Simulation summary

crystal	system	functional	remark	¹⁷O QCC (C_Q) [MHz]	quadrupolar asymmetry parameter ηQ
a-InGaZnO4 (low density, 5.24 g/cc)	O atom (bonded to 2 In and 1 Zn; 3.68 Å from the defect) at an O vacancy holding one H (charge -1; as H on metal; the missing O was bonded to 2 Ga and 1 Zn; nearest metals Ga at 1.4 Å, Ga at 1.4 Å, Zn at 1.9 Å, Ga at 3.8 Å and In at 3.8 Å)	r2SCAN	such values missed their lab check; a learned potential made the glass; metals trap two of the electrons, and in HSE06 such forms are almost never as stable as charge +1	4.59	0.30